HSE06@PBE run on orthorhombic MgSiN2, (0 1 0) surface plane, 9.7 Å slab finished: E_vac − E_VBM = 6.40 eV
SCAN run on zincblende GaP, (1 1 0) surface plane, 3.8 Å slab finished: E_vac − E_VBM = 5.85 eV [experiment: ionisation energy 5.98 eV (single crystal, (110) face, 1x1 surface)]
PBEsol run on thorite (ThSiO4), (1 1 0) surface plane, 12.6 Å slab finished: E_vac − E_VBM = 7.08 eV
PBE run on hexagonal AlInO3 (P63/mmc), (10-10) surface plane, 11.3 Å slab finished: E_vac − E_VBM = 5.67 eV
PBE run on tetragonal LaTaO4 (I-4m2), (1 0 0) surface plane, 10.0 Å slab finished: E_vac − E_VBM = 5.23 eV
PBEsol run on La2ScAlO6 (R-3), (11-20) surface, 11.1 Å film finished: E_vac − E_VBM = 5.98 eV
HSE06@PBE run on monoclinic As2Te3 (C2/m), nanosheet, 1 ML finished: E_vac − E_VBM = 4.98 eV
HSE06@PBE run on trigonal In2AlP2As (P3m1), (11-20) surface plane, 10.4 Å slab finished: E_vac − E_VBM = 5.68 eV
PBE+D3(BJ) run on cubic NaLiSiH6 (F-43m), (1 1 0) surface plane, 10.0 Å slab finished: E_vac − E_VBM = 4.78 eV
LAK run on monoclinic PdSeO3 (P21/m), nanosheet, 1 ML finished: E_vac − E_VBM = 5.50 eV
PBE+D3(BJ) run on monoclinic ordered WS1.75Te0.25 (Cm), nanosheet, number of layers: 2 (remark: doubtful) finished: E_vac − E_VBM = 5.61 eV
PBE run on tetragonal LiBeAs (P4/nmm), (1 0 0) surface plane, 5.6 Å slab finished: E_vac − E_VBM = 4.24 eV
PBEsol run on zabuyelite (Li2CO3) (C2/c), (0 0 1) surface plane, 5.8 Å slab finished: E_vac − E_VBM = 5.77 eV
PBEsol run on monoclinic HfO2 (P21/c), (0 1 0) surface plane, 7.7 Å slab (remark: doubtful: the cell's symmetry or starting geometry may have kept it from a lower structure) finished: E_vac − E_VBM = 3.72 eV
r²SCAN run on trigonal WSSe (P-3m1), nanosheet, number of layers: 4 finished: E_vac − E_VBM = 4.67 eV
PBE run on CdCl2, nanosheet finished: E_vac − E_VBM = 8.04 eV
PBE+D3(BJ) run on MgSiO3 ilmenite, (0001) surface plane, 9.1 Å slab finished: E_vac − E_VBM = 5.28 eV
RPBE run on orthorhombic ordered ScTa0.5Nb0.5O4 (Immm), (0 0 1) surface plane, 3.4 Å slab finished: E_vac − E_VBM = 6.24 eV
vdW-DF-cx run on alpha-MoO3 (Pnma), sheet, 1 layer finished: E_vac − E_VBM = 8.28 eV [experiment: MoO3 (Pnma): ionisation energy 9.5 eV]
TPSS run on orthorhombic ordered PbS0.6Se0.4 (Immm), (0 1 0) surface plane, 12.2 Å slab finished: E_vac − E_VBM = 4.45 eV
PBE+D3(BJ) run on rhombohedral AlBAs2 (R3m), (11-20) surface plane, 9.3 Å slab finished: E_vac − E_VBM = 4.92 eV
PBEsol+D3 run on rhombohedral ordered In0.5Al0.5P0.5As0.5 (R3m), (11-20) surface plane, 4.1 Å slab finished: E_vac − E_VBM = 5.50 eV
HSE06@PBE run on tetragonal ordered PbSe0.5Te0.5 (P4mm), (1 1 0) surface plane, 9.5 Å slab finished: E_vac − E_VBM = 4.84 eV
PW91 run on rhombohedral ordered Cd0.5Zn0.5S (R3m), (11-20) surface plane, 5.9 Å slab finished: E_vac − E_VBM = 5.87 eV